First-principles data

* Al4 Ga1 P5 (I-4): SevenNet-l3i5+D3(BJ) (machine-learned potential) elastic-constant Debye temperature TD 476.3 K